Simulation summary

- pristine Cu(111), reaction RuO4 → RuO3* + O* at a full inhibitor layer of octylphosphonic acid (bound by OctPO3H2 → PC8H18O3* + ½ H2; 5.4 per nm²), 1.48 nm² cell: rev-vdW-DF2//r²SCAN+rVV10 (remark: not checked against measurements; a higher saddle may lie on the way; the inhibitors move aside, over an unknown barrier) apparent barrier (transition state vs. separated reactants) 2.04 eV, reaction barrier from the adsorbed state 2.36 eV, ETS(inhibited) − ETS(uninhibited), each at its best site 3.83 eV
- pristine W(110), reaction [C8H17S]* + HfCp(NMe2)3 → NMe2* + [C8H17S]Hf(C5H5)(NMe2)2 (HfCp(NMe2)3 = (cyclopentadienyl)tris(dimethylamido)hafnium) at a full inhibitor layer of 1-octanethiol (bound by OctSH → C8H17S* + ½ H2; 6.1 per nm²), less one molecule per cell,, 1.48 nm² cell: r²SCAN+rVV10 (remark: not checked against measurements; an inhibitor lifts off the surface, over an unknown barrier; from a constrained structure, not a true saddle) apparent barrier (transition state vs. separated reactants) 5.99 eV, reaction barrier from the adsorbed state 6.59 eV
- methylated amorphous SiO2 with 2.8 Si-CH3/nm² and 1.4 OH/nm² (model of SiOCH), reaction O-[C3H9Si]* + Ni(dmap)2 → O-Ni(dmap)* + [C3H9Si]dmap (Ni(dmap)2 = bis(1-dimethylamino-2-propoxo)nickel) at a full inhibitor layer of (dimethylamino)trimethylsilane (bound by SiMe3(NMe2) + H* → SiC3H9* + C2H7N; 0.7 per nm²), 1.45 nm² cell: optB88-vdW//r²SCAN+rVV10 (remark: not checked against measurements; an unconfirmed saddle; one patch of a glass that a learned potential made; the slab may have a lower form) apparent barrier (transition state vs. separated reactants) 1.14 eV, reaction barrier from the adsorbed state 2.34 eV
- bare TiN(100) slab, reaction Ru(EtCp)2 → C14H17Ru* + H* (by C-H scission, on the surface's metal atoms; Ru(EtCp)2 = bis(ethylcyclopentadienyl)ruthenium) at a full inhibitor layer of CF3C2H4SH (bound by CF3C2H4SH → C3H4SF3* + ½ H2; 5.6 per nm²), 1.78 nm² cell: r²SCAN+rVV10 (remark: not checked against measurements; from a constrained structure, not a true saddle) apparent barrier (transition state vs. separated reactants) 5.86 eV, reaction barrier from the adsorbed state 6.56 eV, ETS(inhibited) − ETS(uninhibited), each at its best site 5.54 eV